vdW-DF3-opt2 run on Bi2As in P-3m1 finished: magnetic moment per atom = 0.00 μB per atom
r2SCAN+rVV10 run on CsRbBr5Cl in Pmn21 finished: magnetic moment per atom = 0.00 μB per atom
r2SCAN+rVV10 run on Cs6Tl4Ca5Br20 in P1, no. 1 finished: magnetic moment per atom = 0.00 μB per atom
r2SCAN+rVV10 run on MnGe3Te4 in R3m, no. 160 finished: magnetic moment per atom = 0.00 μB per atom
r2SCAN+rVV10 run on KGeI3 in P21, no. 4 finished: magnetic moment per atom = 0.00 μB per atom
DFT-r2SCAN run on La2ZnPtO6 in P21/c, no. 14 finished: magnetic moment per atom = 0.00 μB per atom
DFT-HSE06 run on CsSb(BO3)2 in R-3, no. 148 finished: magnetic moment per atom = 0.00 μB per atom
DFT-r2SCAN run on LiBaYTe3 in Cmcm, no. 63 finished: magnetic moment per atom = 0.00 μB per atom